{"compound": "baddeleyite-type HfO2", "system": "Fe_i center, charge 0, spin 1, about C1 symmetry, nucleus: Hf with 7 O at 2.09 to 2.25 Å and 1 Fe at 2.62 Å, 2.62 Å from the atom with the most spin", "method": "PBEsol on HSE06 geometries", "remark": "hardly checked against measurements for such a metal; the orbital term is left out, and may be large; the isotropic part lacks core polarization", "isotropic hyperfine coupling constant of ¹⁷⁷Hf [MHz]": -8.10, "¹⁷⁷Hf dipolar HFC A_dip (A∥ = A_iso + 2A_dip) [MHz]": -0.91}
{"compound": "ordered Hf0.5Zr0.5O2", "space_group": "No. 7", "system": "Ga_Hf center, polar orthorhombic phase, Hf and Zr in alternate (001) planes, charge 0, spin 1/2, about C1 symmetry, nucleus: Hf with 7 O at 2.03 to 2.28 Å, 3.77 Å from the atom with the most spin", "method": "r2SCAN on HSE06 geometries", "remark": "a lower, rearranged state exists; the isotropic part lacks core polarization", "isotropic hyperfine coupling constant of ¹⁷⁷Hf [MHz]": -4.42, "¹⁷⁷Hf dipolar HFC A_dip (A∥ = A_iso + 2A_dip) [MHz]": 0.08}